1. a-In-Ga-O (cation ratio In:Ga = 1:5), O atom (bonded to 2 In and 2 Ga; 3.50 Å from the defect) at an O vacancy (charge +2; the missing O was bonded to 1 In and 2 Ga; nearest metals Ga at 1.9 Å, In at 2.2 Å, Ga at 2.3 Å, Ga at 3.2 Å and Ga at 3.3 Å): r2SCAN (remark: such values missed their lab check; a learned potential made the glass) NQCC C_Q for ¹⁷O 2.95 MHz, electric-field-gradient (EFG) asymmetry η 0.28